Relaxed structures from a DFT study of a Ge vacancy near the interface of HfO2/SiO2 on Si0.75Ge0.25(001) strained to Si

They can include metastable forms and reference structures, such as a clean host or a free molecule. Learned potentials proposed many of the starting structures, and made any amorphous part.

A periodic cell (Ge21H4Hf33O130Si100, charge +4), relaxed in r2SCAN:
288
Lattice="10.8885 0 0 0 10.8885 0 1.0626 -0.3853 38.1647" pbc="T T T"
Si 1.308 2.061 0.158
O 2.785 2.638 0.162
Si 4.018 3.78 0.218
O 8.291 8.088 0.185
Si 9.413 9.261 0.195
Si 7.13 6.982 0.343
Si 7.439 1.728 0.416
Si 9.055 3.518 0.429
Si 2.084 7.367 0.436
O 2.747 8.89 0.652
Si 4.041 9.861 0.99
Si 0.114 8.047 1.533
Si 8.448 -0.005 1.63
Si 5.582 2.569 1.597
Si 3.061 5.524 1.565
Ge 8.165 5.303 1.703
Ge 5.592 8.191 1.706
Ge 10.82 2.765 1.88
Si 4.256 0.902 2.726
Ge 1.628 4.142 2.959
Si 9.736 6.617 2.966
Si 6.841 3.921 3.109
Si 4.36 6.695 3.106
Ge 7.097 9.495 3.051
Si 9.701 1.17 3.19
Si 1.239 9.142 3.271
Ge 2.945 2.462 4.192
Si 8.305 2.614 4.439
Si 0.19 5.354 4.418
Ge 8.42 7.999 4.402
Si 2.952 8.055 4.422
Si 5.622 10.793 4.385
Si 5.635 5.328 4.511
Si 0.218 10.786 4.539
Si 4.238 3.896 5.693
Si 1.603 1.276 5.811
Si 6.951 1.253 5.761
Si 9.719 3.974 5.781
Si 1.526 6.708 5.765
Si 7.015 6.686 5.835
Si 4.298 9.441 5.8
Si 9.727 9.367 5.819
Ge 2.908 5.298 7.122
Si 2.966 -0.065 7.18
Si 0.202 2.625 7.165
Ge 5.598 2.606 7.155
Si 8.406 5.356 7.183
Ge 11.084 8.03 7.212
Si 5.649 8.062 7.184
Ge 8.331 10.776 7.156
Si 9.73 1.252 8.519
Ge 6.99 4.008 8.541
Si 4.305 6.669 8.518
Si 4.285 1.266 8.596
Si 1.526 3.991 8.555
Si 9.709 6.687 8.61
Si 6.993 9.409 8.575
Ge 1.577 9.463 8.555
Si 2.941 2.689 9.922
Si 11.028 10.78 9.934
Si 5.684 -0.076 9.95
Ge 8.353 2.582 9.97
Si 11.095 5.347 9.964
Si 5.625 5.355 9.968
Ge 2.965 8.046 9.959
Si 8.356 8.074 9.965
Si 1.543 1.288 11.14
Si 9.694 4.013 11.28
Si 1.558 6.707 11.332
Si 6.974 6.725 11.297
Si 4.37 9.438 11.28
Si 6.992 1.235 11.411
Si 4.301 4.007 11.374
Si 9.686 9.438 11.365
Ge 2.949 -0.004 12.556
Ge 11.054 2.557 12.597
Si 2.975 5.444 12.721
Ge 8.325 5.365 12.746
Si 11.092 8.079 12.702
Si 8.33 -0.13 12.82
Si 5.659 2.636 12.79
Ge 5.682 8.092 12.794
Ge 1.549 4.003 13.888
Si 1.634 9.484 13.898
Si 4.284 1.237 14.095
Si 9.756 1.214 14.077
Si 9.746 6.75 14.088
Si 6.971 4.002 14.192
Si 4.214 6.832 14.199
Ge 7.025 9.435 14.367
Si 2.627 2.439 15.278
Si 10.93 5.132 15.299
Si 0.537 0.081 15.357
Si 8.709 2.865 15.387
Si 3.245 8.69 15.42
Si 5.821 5.679 15.506
Si 5.062 10.349 15.455
O 1.551 1.3 15.712
Si 8.268 7.743 15.677
O 9.826 4.003 15.774
O 7.074 6.658 15.848
H 0.832 5.746 16.378
O 3.045 3.269 16.579
O 8.178 2.093 16.695
O 11.195 10.145 16.729
H 5.336 -0.104 16.851
O 5.064 5.395 16.893
O 2.47 8.575 16.86
O 8.915 8.011 17.129
Si 1.277 9.287 17.76
O 6.502 3.566 17.932
O 10.022 5.838 18.113
Si 7.844 2.687 18.196
Si 2.587 3.325 18.158
O 1.066 3.93 18.222
Si 5.32 4.615 18.307
Si 9.785 7.417 18.407
O 11.225 8.155 18.395
O 9.236 3.413 18.63
O 2.679 1.821 18.693
O 3.839 4.148 18.796
Si 10.502 4.442 18.838
O 1.963 10.216 18.861
O 7.35 1.515 19.144
O 5.968 5.541 19.442
Si 2.071 0.724 19.716
O 8.988 7.684 19.791
O 0.575 1.264 20.036
O 6.662 10.057 20.13
Si 7.519 0.531 20.42
O 10.732 4.738 20.379
O 9.129 0.289 20.512
O 2.949 0.56 21.036
Si 6.406 5.194 20.98
Si 10.375 1.041 21.198
O 7.85 4.527 21.204
Si 9.207 7.997 21.39
Hf 5.996 8.816 21.504
O 5.298 4.163 21.59
O 6.409 6.677 21.645
O 10.398 8.959 21.664
O 7.105 1.194 21.815
O 3.266 5.76 21.816
O 10.028 2.433 22.024
Hf 9.716 4.472 22.016
O 4.141 8.238 21.996
O 9.333 6.592 22.238
O 7.88 8.594 22.211
O 2.87 3.144 22.31
O 1.55 7.696 22.295
Si 3.903 4.37 22.354
O 11.001 0.283 22.483
Si 3.018 7.192 22.514
O 5.372 10.311 22.736
Hf 3.167 1.049 22.962
O 11.303 4.834 23.289
Hf 0.694 9.241 23.255
O 2.575 9.964 23.435
Hf 7.59 6.674 23.498
Hf 6.585 0.868 23.706
O 4.921 1.995 23.732
O 1.589 1.828 23.871
O 3.848 4.608 24.009
O 6.473 5.044 23.963
Hf 10.437 1.557 24.11
O 8.413 2.015 24.15
O 8.868 4.888 24.093
O 3.356 7.227 24.19
O 5.88 7.657 24.156
Hf 1.846 3.846 24.323
Hf 4.43 9.219 24.283
O 11.472 7.852 24.8
Hf 10.445 6.059 24.881
O 8.749 7.49 24.928
O 10.641 10.623 24.878
Hf 5.036 5.957 25.128
O 6.213 10.176 25.051
O 3.71 0.378 25.177
Hf 7.507 3.637 25.152
O 11.007 3.104 25.401
O 1.391 5.506 25.614
O 6.588 1.704 25.7
Hf 4.547 2.254 25.856
O 2.716 3.044 26.057
O 5.595 4.052 26.079
Hf 2.157 7.347 26.162
O 3.712 8.807 26.177
O 6.705 6.321 26.449
O 3.769 6.061 26.673
O 8.607 9.813 26.667
O 9.805 6.041 26.754
Hf 6.825 -0.202 26.907
Hf 8.311 7.63 26.918
Hf 10.524 10.464 26.925
O 1.448 0.823 26.993
O 8.002 3.804 27.043
O 1.276 9.158 27.006
Hf 3.012 10.525 27.019
O 9.925 1.499 27.171
Hf 0.947 2.767 27.305
O 4.674 0.952 27.489
O 6.509 8.839 27.675
Hf 6.512 4.971 28.018
O 1.932 6.94 28.229
O 9.981 7.987 28.173
O 7.267 1.187 28.332
O 10.393 3.963 28.347
Hf 8.878 2.548 28.498
O 2.244 3.849 28.494
O 4.904 3.732 28.6
Hf 3.381 5.526 28.662
O 8.031 6.215 28.678
Hf 9.964 5.907 28.888
O 5.237 6.433 28.998
O 2.752 9.776 28.981
O 10.619 10.383 29.017
Hf 0.834 8.564 29.115
Hf 5.602 1.953 29.319
O 0.927 1.929 29.494
O 7.297 3.52 29.539
Hf 5.806 8.361 29.494
O 5.42 10.518 29.749
O 3.751 1.576 30.061
O 11.065 7.001 30.292
O 9.271 1.939 30.419
Hf 2.354 3.023 30.366
O 7.432 8.244 30.475
O 2.91 5.17 30.577
Hf 3.623 10.42 30.591
Hf 10.899 0.549 30.702
O 9.549 4.738 30.877
O 4.407 8.511 30.971
O 0.928 9.425 31.034
O 5.861 2.563 31.385
Hf 7.938 3.293 31.508
O 1.957 0.949 31.72
O 1.058 3.745 31.841
Si 7.734 8.474 32.038
Si 10.583 4.581 32.093
O 7.081 4.984 32.201
O 3.498 3.443 32.274
Hf 11.176 7.926 32.258
O 9.9 0.152 32.42
O 2.403 7.272 32.408
O 9.182 7.927 32.392
O 7.458 10.027 32.381
Si 4.846 2.665 32.648
Hf 2.524 5.257 32.644
O 7.816 1.776 32.804
O 11.244 5.865 32.819
O 6.505 7.664 32.849
O 3.247 9.916 32.76
Si 8.413 0.298 33.011
Hf 4.106 8.038 32.986
Si 2.774 0.537 33.072
O 4.277 1.201 33.093
O 4.735 6.017 33.08
O 9.706 3.672 33.178
Si 6.382 6.015 33.181
O 5.458 3.381 34.003
O 11.244 8.736 34.112
O 1.918 0.828 34.395
O 8.26 0.056 34.642
O 7.195 5.929 34.611
O 2.579 5.395 34.67
Si 9.934 3.483 34.8
O 3.484 7.899 34.903
O 11.506 3.019 35.092
Si 1.92 2.075 35.4
O 8.83 2.492 35.431
O 3.469 2.588 35.499
Si 5.113 2.799 35.475
O 9.598 4.918 35.455
O 9.325 7.473 35.47
Si 10.819 8.155 35.525
Si 7.81 1.23 35.629
Si 8.482 6.099 35.566
Si 2.602 6.724 35.58
O 6.2 1.583 35.654
O 1.063 7.094 36.009
O 5.394 3.725 36.818
O 10.793 9.236 36.816
O 1.667 1.458 36.92
O 8.11 0.704 37.148
O 7.804 6.005 37.071
O 3.25 6.459 37.093
H 10.747 3.563 37.333
H 5.427 10.25 37.929

A periodic cell (Ge21H4Hf33O130Si100, charge -1, net moment 1 μB), relaxed in r2SCAN:
288
Lattice="10.8885 0 0 0 10.8885 0 1.0626 -0.3853 38.1647" pbc="T T T"
O 2.851 2.63 0.066
O 8.281 8.079 0.121
Si 1.674 1.503 0.285
Si 3.99 3.8 0.253
O 2.684 8.842 0.252
Si 9.419 9.242 0.255
Si 7.179 6.922 0.406
Si 2.015 7.348 0.413
Si 7.437 1.769 0.524
Si 9.156 3.462 0.514
H 4.221 10.565 0.541
Si 2.823 10.372 1.061
Si 3.01 5.544 1.588
Si 0.132 8.103 1.599
Ge 5.527 8.095 1.619
Si 8.437 0.008 1.667
Ge 0.126 2.592 1.734
Si 5.577 2.676 1.658
Ge 8.274 5.294 1.744
Si 4.077 1.192 2.807
Ge 1.523 4.174 2.944
Si 1.541 9.505 2.927
Si 9.716 6.727 2.995
Ge 6.928 9.554 2.963
Si 6.858 4.008 3.132
Si 4.309 6.727 3.12
Si 9.739 1.238 3.179
Si 5.508 0.031 4.317
Ge 2.919 2.685 4.299
Si 2.879 8.146 4.35
Si 8.311 2.657 4.426
Si 0.157 5.438 4.417
Ge 8.339 8.122 4.364
Si 0.275 10.812 4.448
Si 5.625 5.404 4.528
Si 6.921 1.297 5.719
Si 1.532 6.795 5.73
Si 4.249 9.508 5.746
Si 9.737 9.479 5.748
Si 1.564 1.361 5.786
Si 4.217 4.039 5.773
Si 9.694 4.045 5.778
Si 6.995 6.786 5.835
Si 2.931 0.008 7.142
Ge 8.331 -0.042 7.106
Ge 5.582 2.659 7.128
Ge 2.877 5.434 7.146
Si 11.065 2.694 7.158
Si 8.377 5.43 7.17
Ge 11.043 8.094 7.153
Si 5.612 8.16 7.161
Si 9.699 1.328 8.512
Si 1.513 4.068 8.543
Ge 6.961 4.072 8.527
Si 4.277 6.781 8.537
Ge 1.537 9.53 8.522
Si 6.985 9.495 8.545
Si 4.262 1.323 8.577
Si 9.696 6.758 8.593
Si 5.667 -0.013 9.924
Si 11.005 -0.038 9.896
Ge 8.327 2.662 9.94
Si 2.921 2.753 9.892
Si 5.6 5.43 9.932
Si 11.071 5.412 9.948
Ge 2.93 8.143 9.947
Si 8.333 8.146 9.935
Si 1.524 1.355 11.123
Si 9.674 4.074 11.278
Si 1.535 6.775 11.325
Si 6.956 6.79 11.279
Si 4.347 9.524 11.281
Si 9.669 9.508 11.346
Si 6.974 1.307 11.391
Si 4.281 4.077 11.35
Ge 2.933 0.072 12.504
Ge 11.033 2.622 12.54
Ge 8.308 5.44 12.688
Si 2.953 5.5 12.7
Ge 5.657 8.152 12.744
Si 11.071 8.151 12.68
Si 8.314 -0.057 12.795
Si 5.636 2.698 12.758
Ge 1.54 4.038 13.882
Si 1.621 9.565 13.881
Si 4.262 1.299 14.073
Si 9.746 1.286 14.067
Si 9.719 6.816 14.075
Si 6.96 4.069 14.161
Si 4.214 6.875 14.189
Ge 7.012 9.488 14.345
Si 2.622 2.474 15.232
Si 10.896 5.18 15.227
Si 0.527 0.152 15.305
Si 8.691 2.94 15.32
Si 5.823 5.729 15.45
Si 3.238 8.739 15.355
Si 5.033 10.385 15.397
Si 8.234 7.803 15.626
O 1.549 1.352 15.758
O 9.795 4.074 15.809
O 7.047 6.718 15.903
H 0.773 5.79 16.336
O 3.06 3.276 16.58
O 8.163 2.173 16.67
O 11.173 10.228 16.722
H 5.268 -0.074 16.807
O 2.462 8.63 16.838
O 5.105 5.383 16.88
O 8.884 8.046 17.128
Si 1.263 9.345 17.687
Si 2.594 3.356 18.123
O 6.48 3.54 18.075
Si 7.862 2.7 18.166
O 1.071 3.954 18.245
O 10.025 5.888 18.179
Si 5.311 4.637 18.285
Si 9.777 7.479 18.364
O 11.209 8.23 18.391
O 9.232 3.442 18.666
O 2.683 1.878 18.751
O 3.827 4.192 18.803
Si 10.505 4.468 18.815
O 1.945 10.243 18.854
O 7.457 1.483 19.127
O 5.939 5.568 19.46
Si 2.061 0.738 19.691
O 9.002 7.73 19.802
O 0.563 1.269 20.062
O 6.67 10.064 20.156
Si 7.534 0.542 20.422
O 10.734 4.715 20.389
O 9.127 0.25 20.625
O 2.922 0.559 21.045
Si 6.393 5.184 20.968
Si 10.392 1.029 21.232
O 7.839 4.528 21.242
Si 9.205 7.987 21.393
Hf 6.006 8.792 21.484
O 5.294 4.152 21.608
O 6.393 6.656 21.675
O 7.072 1.217 21.807
O 3.262 5.753 21.838
O 10.376 8.947 21.756
Hf 9.725 4.46 21.997
O 4.153 8.227 22.05
O 10.038 2.414 22.076
O 9.331 6.576 22.247
O 7.866 8.567 22.226
O 2.861 3.137 22.335
O 1.556 7.689 22.327
Si 3.899 4.36 22.364
O 11.049 0.277 22.512
Si 3.022 7.18 22.544
O 5.399 10.275 22.743
Hf 3.154 1.029 22.952
O 11.302 4.812 23.314
Hf 0.7 9.23 23.297
Hf 7.592 6.636 23.502
O 2.592 9.949 23.459
Hf 6.586 0.851 23.697
O 4.911 1.958 23.743
O 1.601 1.81 23.904
O 3.85 4.595 24.022
O 6.478 5.009 23.985
Hf 10.446 1.539 24.136
O 8.87 4.866 24.121
O 8.419 1.98 24.171
O 3.359 7.204 24.218
O 5.889 7.617 24.205
Hf 1.853 3.826 24.345
Hf 4.448 9.194 24.296
O 11.475 7.828 24.834
Hf 10.443 6.034 24.903
O 10.647 10.599 24.905
O 8.744 7.456 24.951
O 6.233 10.151 25.056
O 3.727 0.337 25.216
Hf 7.512 3.608 25.177
Hf 5.048 5.923 25.156
O 11.014 3.075 25.43
O 1.394 5.481 25.635
O 6.59 1.675 25.705
Hf 4.551 2.201 25.88
O 2.729 3.013 26.073
O 5.599 4.012 26.095
Hf 2.17 7.316 26.19
O 3.727 8.774 26.198
O 6.716 6.276 26.483
O 3.775 6.026 26.685
O 8.617 9.776 26.689
O 9.809 6.007 26.778
Hf 6.831 -0.234 26.92
Hf 8.318 7.591 26.948
O 1.467 0.781 27.009
O 1.293 9.122 27.037
Hf 10.536 10.424 26.963
O 8.012 3.765 27.064
Hf 3.028 10.479 27.068
O 9.938 1.458 27.196
Hf 0.96 2.723 27.341
O 4.703 0.897 27.508
O 6.507 8.82 27.702
Hf 6.528 4.925 28.057
O 1.967 6.917 28.249
O 9.987 7.954 28.194
O 7.283 1.151 28.343
O 10.404 3.927 28.364
Hf 8.895 2.504 28.541
O 2.258 3.809 28.496
O 4.925 3.689 28.622
Hf 3.399 5.483 28.689
O 8.039 6.184 28.71
Hf 9.971 5.862 28.932
O 5.252 6.399 29.013
O 2.771 9.75 29.031
O 10.634 10.345 29.04
Hf 0.843 8.519 29.158
Hf 5.622 1.904 29.371
O 0.937 1.886 29.501
Hf 5.802 8.336 29.538
O 7.322 3.482 29.565
O 5.447 10.508 29.805
O 3.75 1.535 30.044
O 11.089 6.937 30.285
O 9.295 1.89 30.432
Hf 2.367 2.986 30.386
O 7.422 8.216 30.51
O 2.925 5.117 30.571
Hf 3.643 10.395 30.661
Hf 10.916 0.5 30.752
O 9.567 4.682 30.903
O 4.417 8.483 30.998
O 0.905 9.368 31.062
O 5.863 2.526 31.397
Hf 7.953 3.25 31.566
O 1.963 0.883 31.733
O 1.071 3.691 31.842
Si 10.594 4.51 32.135
Si 7.74 8.406 32.084
O 7.081 4.936 32.212
O 3.513 3.387 32.253
Hf 11.19 7.874 32.338
O 9.897 0.112 32.439
O 2.415 7.21 32.406
O 9.194 7.836 32.36
O 7.487 9.953 32.448
Si 4.85 2.608 32.683
Hf 2.539 5.192 32.688
O 7.807 1.7 32.773
O 11.258 5.811 32.819
O 3.224 9.85 32.786
O 6.515 7.595 32.881
O 4.28 1.113 33.012
Si 8.419 0.247 33.081
Si 2.762 0.481 33.122
O 4.743 5.956 33.094
Hf 4.094 7.972 33.065
O 9.748 3.579 33.204
Si 6.393 5.943 33.238
O 5.45 3.318 34.018
O 11.194 8.726 34.119
O 1.921 0.758 34.427
O 2.547 5.31 34.647
O 7.215 5.843 34.635
O 8.261 0.05 34.695
Si 9.98 3.405 34.878
O 3.448 7.773 34.912
O 11.516 2.863 35.179
O 3.474 2.518 35.443
O 8.781 2.48 35.397
O 9.659 4.891 35.402
O 9.289 7.437 35.405
Si 5.102 2.771 35.544
O 6.185 1.538 35.641
Si 1.951 1.918 35.58
Si 8.509 6.034 35.619
Si 2.54 6.608 35.629
Si 10.769 8.137 35.564
Si 7.796 1.215 35.721
O 11.881 7.011 35.901
O 5.405 3.744 36.806
O 10.786 9.192 36.819
O 1.854 1.205 37.012
O 7.877 5.915 37.099
O 3.11 6.259 37.095
O 8.109 0.743 37.215
H 10.637 3.528 37.335

A periodic cell (Ge21H4Hf33O130Si100), relaxed in r2SCAN:
288
Lattice="10.8885 0 0 0 10.8885 0 1.0626 -0.3853 38.1647" pbc="T T T"
O 2.818 2.637 0.125
O 8.309 8.067 0.121
Si 3.957 3.823 0.246
Si 9.406 9.266 0.242
Si 1.579 1.577 0.281
Si 7.229 6.889 0.403
Si 7.433 1.761 0.485
Si 9.144 3.451 0.489
Si 2.079 7.529 0.462
O 2.758 9.078 0.473
H 4.922 8.995 0.701
Si 2.543 10.505 1.362
Si 5.571 2.674 1.606
Si 2.999 5.604 1.557
Si 0.105 8.127 1.602
Si 8.427 0.018 1.663
Ge 8.277 5.259 1.73
Ge 5.649 8.069 1.67
Ge 0.078 2.632 1.764
Si 4.172 1.071 2.727
Ge 1.534 4.19 2.92
Si 9.736 6.678 2.987
Ge 7.015 9.525 3.018
Si 6.828 4.002 3.123
Si 4.281 6.764 3.108
Si 1.344 9.492 3.092
Si 9.698 1.254 3.192
Ge 2.887 2.588 4.202
Si 5.532 10.838 4.332
Si 8.269 2.661 4.433
Si 0.165 5.407 4.428
Ge 8.37 8.066 4.388
Si 2.838 8.15 4.374
Si 5.588 5.41 4.503
Si 0.139 10.829 4.558
Si 6.894 1.287 5.725
Si 4.194 3.978 5.704
Si 1.512 6.773 5.748
Si 1.542 1.345 5.79
Si 9.675 4.03 5.781
Si 6.976 6.755 5.835
Si 9.671 9.438 5.824
Si 4.224 9.484 5.767
Ge 8.267 -0.067 7.139
Ge 5.552 2.649 7.121
Ge 2.857 5.373 7.116
Si 2.911 -0.004 7.151
Si 11.045 2.682 7.162
Si 8.359 5.411 7.175
Si 5.593 8.128 7.166
Ge 11.032 8.072 7.184
Si 9.676 1.303 8.509
Ge 6.942 4.051 8.526
Si 4.256 6.731 8.519
Ge 1.525 9.513 8.535
Si 4.237 1.315 8.58
Si 1.488 4.05 8.55
Si 9.67 6.738 8.607
Si 6.936 9.47 8.572
Si 10.982 -0.057 9.899
Si 5.629 -0.026 9.937
Ge 8.307 2.639 9.938
Si 2.895 2.737 9.899
Si 5.582 5.405 9.933
Ge 2.916 8.107 9.936
Si 8.307 8.128 9.946
Si 11.046 5.394 9.956
Si 1.498 1.337 11.126
Si 9.649 4.054 11.282
Si 1.514 6.758 11.326
Si 6.931 6.769 11.284
Si 4.317 9.498 11.284
Si 9.646 9.491 11.35
Si 6.952 1.289 11.393
Si 4.26 4.059 11.354
Ge 2.902 0.047 12.505
Ge 11.009 2.605 12.544
Ge 8.283 5.42 12.692
Si 2.934 5.487 12.701
Ge 5.635 8.137 12.747
Si 11.051 8.135 12.68
Si 8.292 -0.073 12.797
Si 5.615 2.682 12.76
Ge 1.518 4.024 13.878
Si 1.593 9.548 13.888
Si 4.238 1.279 14.067
Si 9.722 1.271 14.071
Si 9.697 6.801 14.07
Si 6.935 4.052 14.167
Si 4.19 6.863 14.192
Ge 6.991 9.472 14.346
Si 2.603 2.464 15.23
Si 10.878 5.169 15.225
Si 0.504 0.14 15.311
Si 8.671 2.927 15.323
Si 3.216 8.728 15.359
Si 5.012 10.372 15.395
Si 5.8 5.718 15.453
Si 8.219 7.79 15.627
O 1.528 1.342 15.746
O 9.776 4.062 15.796
O 7.032 6.703 15.889
H 0.76 5.782 16.328
O 3.044 3.273 16.569
O 8.151 2.161 16.671
O 11.155 10.22 16.726
H 5.25 -0.081 16.801
O 2.446 8.627 16.84
O 5.08 5.389 16.88
O 8.871 8.038 17.121
Si 1.248 9.341 17.696
O 6.477 3.556 18.05
Si 2.583 3.351 18.118
Si 7.85 2.704 18.165
O 1.06 3.954 18.235
O 10.012 5.883 18.165
Si 5.3 4.639 18.286
Si 9.763 7.473 18.364
O 11.195 8.222 18.388
O 2.67 1.869 18.731
O 9.225 3.44 18.658
O 3.817 4.183 18.797
Si 10.496 4.468 18.812
O 1.929 10.241 18.858
O 7.429 1.497 19.127
O 5.926 5.57 19.457
Si 2.049 0.742 19.69
O 8.989 7.73 19.797
O 11.444 1.281 20.057
O 6.662 10.075 20.152
Si 7.524 0.553 20.419
O 10.726 4.724 20.382
O 9.119 0.269 20.61
O 2.914 0.572 21.041
Si 6.385 5.196 20.968
Si 10.381 1.045 21.226
O 7.833 4.543 21.237
Si 9.199 8 21.387
Hf 5.999 8.808 21.485
O 5.289 4.164 21.611
O 6.385 6.671 21.67
O 10.373 8.962 21.74
O 7.069 1.23 21.805
O 3.26 5.769 21.841
Hf 9.717 4.477 21.994
O 10.029 2.431 22.069
O 4.145 8.245 22.055
O 9.326 6.592 22.245
O 7.861 8.582 22.22
O 2.853 3.155 22.334
O 1.549 7.703 22.326
Si 3.895 4.374 22.367
O 11.036 0.294 22.508
Si 3.015 7.196 22.545
O 5.392 10.295 22.74
Hf 3.146 1.048 22.948
O 11.294 4.831 23.311
Hf 0.692 9.248 23.289
Hf 7.584 6.655 23.498
O 2.581 9.968 23.457
Hf 6.579 0.872 23.693
O 4.904 1.98 23.736
O 1.593 1.83 23.902
O 3.845 4.608 24.026
O 6.469 5.03 23.988
Hf 10.439 1.561 24.13
O 8.863 4.887 24.119
O 8.412 2.002 24.169
O 3.351 7.22 24.221
O 5.882 7.637 24.2
Hf 1.844 3.846 24.343
Hf 4.441 9.212 24.289
O 11.468 7.851 24.83
Hf 10.439 6.056 24.896
O 8.738 7.478 24.944
O 10.641 10.623 24.901
O 6.223 10.174 25.053
O 3.717 0.364 25.208
Hf 7.507 3.63 25.173
Hf 5.038 5.946 25.157
O 11.008 3.098 25.429
O 1.387 5.504 25.633
O 6.581 1.7 25.701
Hf 4.542 2.233 25.868
O 2.719 3.041 26.077
O 5.593 4.038 26.102
Hf 2.162 7.34 26.188
O 3.718 8.8 26.193
O 6.709 6.307 26.481
O 3.769 6.052 26.694
O 8.613 9.804 26.685
O 9.806 6.038 26.774
Hf 6.83 -0.203 26.91
Hf 8.315 7.617 26.938
O 1.458 0.812 27.011
O 1.284 9.15 27.032
Hf 10.532 10.455 26.955
O 8.006 3.794 27.062
Hf 3.021 10.511 27.051
O 9.933 1.488 27.195
Hf 0.957 2.756 27.339
O 4.687 0.938 27.505
O 6.503 8.848 27.689
Hf 6.52 4.957 28.051
O 9.983 7.981 28.195
O 7.273 1.184 28.337
O 1.953 6.943 28.252
O 10.397 3.958 28.365
Hf 8.888 2.536 28.53
O 2.25 3.848 28.509
O 4.916 3.73 28.633
Hf 3.392 5.519 28.701
O 8.037 6.208 28.706
Hf 9.97 5.896 28.925
O 5.249 6.433 29.015
O 2.76 9.781 29.016
O 10.629 10.376 29.038
Hf 0.837 8.552 29.152
Hf 5.615 1.941 29.359
O 0.934 1.923 29.508
Hf 5.808 8.367 29.519
O 7.316 3.513 29.563
O 5.441 10.538 29.789
O 3.749 1.574 30.055
O 11.08 6.975 30.296
O 9.287 1.922 30.43
Hf 2.362 3.024 30.396
O 7.43 8.244 30.494
O 2.921 5.155 30.594
Hf 3.636 10.431 30.633
Hf 10.911 0.536 30.742
O 9.571 4.714 30.915
O 4.413 8.513 30.973
O 0.909 9.404 31.059
O 5.862 2.557 31.399
Hf 7.952 3.282 31.552
O 1.958 0.929 31.734
O 1.077 3.725 31.866
Si 10.598 4.546 32.144
Si 7.745 8.445 32.065
O 7.086 4.967 32.216
O 3.513 3.429 32.273
Hf 11.192 7.905 32.322
O 9.898 0.147 32.439
O 2.42 7.242 32.404
O 9.196 7.882 32.368
O 7.481 9.994 32.418
Si 4.851 2.643 32.681
Hf 2.545 5.233 32.714
O 7.808 1.742 32.783
O 11.262 5.843 32.843
O 3.235 9.891 32.752
O 6.52 7.634 32.867
O 4.278 1.157 33.04
Hf 4.113 8.016 33.014
Si 8.415 0.281 33.06
Si 2.766 0.512 33.108
O 4.751 5.997 33.102
O 9.748 3.612 33.213
Si 6.401 5.984 33.231
O 5.448 3.349 34.026
O 11.208 8.747 34.121
O 1.924 0.766 34.425
O 7.225 5.887 34.633
O 8.247 0.064 34.675
O 2.603 5.417 34.695
Si 9.976 3.425 34.871
O 3.467 7.911 34.878
O 11.516 2.888 35.177
O 8.791 2.49 35.414
O 9.658 4.902 35.428
O 9.316 7.45 35.426
O 3.464 2.535 35.467
Si 5.094 2.789 35.533
Si 1.941 1.935 35.557
Si 8.516 6.057 35.615
Si 2.598 6.749 35.628
Si 10.787 8.169 35.563
Si 7.793 1.226 35.7
O 6.183 1.565 35.656
O 1.04 7.087 35.953
O 5.369 3.756 36.813
O 10.772 9.237 36.822
O 1.823 1.224 37.002
O 7.87 5.935 37.098
O 3.242 6.559 37.109
O 8.101 0.724 37.193
H 10.674 3.53 37.333
